Simulation summary

Task: estimate the HSE06 result for Ba₂ZrO₄ [#139].
Answer: calculated band gap 3.90 eV

Q: What does PBE give for ZrTa2B4 [Immm]?
A: The energy of formation is -0.89 eV per atom.

Task: estimate the r²SCAN result for Er₃Ni₂Ga₂Si₂ [#38].
Answer: energy of formation -0.75 eV per atom

Task: estimate the r²SCAN+U result for Be₂VF₇ [#74].
Answer: energy of formation -3.34 eV per atom

Task: estimate the PBE result for Ca₃YH₉ [#221].
Answer: volume 11.9 Å³ per atom

Task: estimate the r²SCAN result for RhPd₃Cu₄ [#229].
Answer: largest atomic moment 0.62 μB, magnetisation 0.13 T, size of the spin polarisation at Fermi level 64 % and lead of parallel spins over the best other order 33 meV per magnetic atom

Task: estimate the r²SCAN result for wurtzite zinc telluride.
Answer: net moment 0.00 μB per atom

Task: estimate the r²SCAN result for GdAuSi [P63/mmc].
Answer: energy of formation -0.88 eV per atom

Q: What does r²SCAN give for Li₄CuZnO₄ [#44]?
A: The volume is 9.4 Å³ per atom.

Task: estimate the r²SCAN+rVV10 result for Cs₂VAl₂As₄ [#132].
Answer: shear modulus 22.7 GPa and Young's modulus 55.5 GPa

Q: What does r²SCAN give for Cs₂BiGaI₆ [#225]?
A: The net moment is 0.00 μB per atom.

Q: What does r²SCAN0 give for Fr2KYCl6 [Fm-3m]?
A: The net moment is 0.00 μB per atom.

Task: estimate the r²SCAN result for CaRu₂Ge₂ [#139].
Answer: energy of formation -0.56 eV per atom

Task: estimate the r²SCAN result for PbSb₂F₁₂ [#147].
Answer: density 4.65 g/cm³ and cohesive energy 3.74 eV/atom

Task: estimate the HSEsol result for Rb₂CuAuCl₆ [#139].
Answer: net moment 0.00 μB per atom

Task: estimate the HSE06 result for Sc2CCl2 [R-3m].
Answer: calculated band gap 1.67 eV